{"formula": "hexagonal Cu3S2", "sg": "P63/mmc", "xc": "DFT-r2SCAN", "mass density [g/cm^3]": 5.30, "cohesive energy per atom [eV/atom]": 3.73, "N(EF) [per eV per atom]": 0.619}
{"formula": "hexagonal Li4Mn2CuAs3", "sg": "P63/mmc", "xc": "DFT-r2SCAN", "ΔEf [eV/atom]": -0.64}